Computed values

As7Cu6PbPt2Sr4 (space group Cm, No. 8), pair in the far arrangement; r²SCAN; closest separation of the Pb atom pair 6.276 Å